DFT results

formula, case, functional, remark, "infrared intensity (per cell, field normal to the surface) [km/mol]"
"hydroxylated α-cristobalite SiO₂(101) (single silanols, 4.9 OH/nm²)", "band of the Hf-O stretch of O bonded to Ge and Hf (mixed with the skeletal bend at Ge bonded to four O; one mode per cell) at the reacting site after the step Ge-O-H* + Hf(NMe2)4 → Ge-O-Hf(NMe2)3* + HNMe2 (earlier: GeCl4 binds at O-H and loses Cl as HCl, then H2O replaces the grafted group's Cl with OH, releasing HCl (three times)), simulation cell of 1.6 nm²", r²SCAN+rVV10, "not checked against measurements; the product may have lower forms; less sure, as it couples to atoms that were held", 18